{"formula": "bare (100) face of Si with tilted dimers in p(2×2) periodicity", "case": "one impact of a neutral 25 eV N atom, normally incident, aimed 1.79 Å from a top-layer Si atom and 0.84 Å from one 1.4 Å deep, substrate temperature 0 K, depths relative to the highest substrate atom, negative above it", "xc": "r2SCAN molecular dynamics", "remark": "one trajectory, not a mean", "kinetic energy (KE) of the substrate atoms at a simulation time of 0.5 fs [eV]": 0.00, "kinetic energy (KE) of the substrate atoms at a simulation time of 3.9 fs [eV]": 0.00, "kinetic energy (KE) of the substrate atoms at a simulation time of 7.3 fs [eV]": 0.00, "kinetic energy (KE) of the substrate atoms at a simulation time of 10.6 fs [eV]": 0.02, "kinetic energy (KE) of the substrate atoms at a simulation time of 13.9 fs [eV]": 0.06, "kinetic energy (KE) of the substrate atoms at a simulation time of 17.1 fs [eV]": 0.09}